According to r²SCAN, Au3Cu2 (space group R-3m) has a bulk modulus B of 149 GPa.
At the r²SCAN level, ScNiLiAl (space group F-43m) shows a bulk modulus B of 94 GPa.
At the MACE-MPA-0 (machine-learned potential) level, CdPb4Se3Te2 (space group Cm) shows a bulk modulus B of 41 GPa.
According to HSE06, NiLi2Sr (space group Cmcm, #63) (using the SrLi2Pd cell parameters) has a bulk modulus B of 20 GPa.
At the SevenNet-0 (machine-learned potential) level, PbLaN (space group P4/nmm) shows a bulk modulus B of 22 GPa.
According to MACE-MPA-0+D3(BJ) (machine-learned potential), C12H10Br2ZnN2O4 (space group P-1, #2) has a bulk modulus B of 23 GPa.
At the PET-MAD-S 1.6 (machine-learned potential) level, La3SrTe4 (space group Cmmm, #65) shows a bulk modulus B of 48 GPa.
At the r²SCAN level, Mo4Ru2Nb3 (space group P-3m1, #164) shows a bulk modulus B of 246 GPa.
At the SevenNet-0 (machine-learned potential) level, SnHgCuAgTe4 (space group I-4, #82) shows a bulk modulus B of 40 GPa.
At the PET-MAD-S 1.6 (machine-learned potential) level, Sc5Bi (space group Cmmm) shows a bulk modulus B of 60 GPa.
According to PET-OMat-S (machine-learned potential), KGe6 (space group Cmcm) has a bulk modulus B of 41 GPa.
At the PET-MAD-S 1.6 (machine-learned potential) level, ReRa2NaO6 (space group Fm-3m, #225) shows a bulk modulus B of 56 GPa.